First-principles data

| formula | space group | system | theory | result |
|---|---|---|---|---|
| orthorhombic mercuric oxide | - | -1.5% uniaxial strain along [100] | r2SCAN+rVV10 | elastic strain energy 1.049 meV/atom; uniaxial stress (tension positive) -1.342 GPa |
| antifluorite magnesium germanide | - | -1% biaxial strain in the (111) plane | SCAN | elastic strain energy 2.083 meV/atom; average in-plane normal stress (+ tensile, − compressive) -1.401 GPa |
| IrCu₅ | R32 | -0.75% biaxial strain in the (10-10) plane | PET-MAD-S 1.6 (machine-learned potential) | elastic strain energy 1.233 meV/atom; average in-plane normal stress (+ tensile, − compressive) -2.135 GPa |
| BaNb₂O₆ (barium metaniobate) | Pmma | +1.6% biaxial strain in the (010) plane, other dimensions held | DFT (r2SCAN) | elastic strain energy 6.564 meV/atom; average in-plane normal stress (+ tensile, − compressive) 4.962 GPa |